Compound	System	Theory	Remark	Result
amorphous SiO2 with 4.1 OH/nm²	reaction O-H* + Mo(C6H6)2 → O-Mo(C6H6)(C6H6·H)* at a full inhibitor layer of acetic acid (bound by AcOH + OH* → C2H3O2* + H2O; 3.4 per nm²), at a gas pressure of 10 Pa, in a 1.45 nm² simulation cell	transition-state theory on HSE06-D3(BJ)//r²SCAN+rVV10	not checked against measurements; one patch of a glass that a learned potential made; the slab has a lower form; with estimated vibrations	log10 of the rate constant from the adsorbed state in s⁻¹ at 250 °C -15.4
3R-MoS2	Co on the Mo site	r²SCAN+rVV10	-	number of unpaired spins in charge state -2 5; Co site-projected magnetic moment inside the PAW augmentation sphere, defect charge -2 2.46 μB
cyclo[C(CH2CH3)CH2CH2CH2CH2] surface species on cobalt (0001)	-	rev-vdW-DF2	-	q_ads (Bader) -0.22 e; change in work function due to adsorption of one adsorbate per 0.85 nm² -1.01 eV; highest harmonic wavenumber of the adsorbate 3006 1/cm
Si-H cleavage by H2O(l) in SiH(SiH3)2-H (cluster model for Si)	1 further explicit water, in pure water, direct path with no adduct	r²SCAN-D4/SMD//B3LYP-D4	this method missed its lab check; the change with temperature is unreliable	common logarithm of the transition-state theory (TST) rate per bond per second in pure water at 80 °C -9.6; common logarithm of the transition-state theory (TST) rate per bond per second in pure water at 160 °C -6.8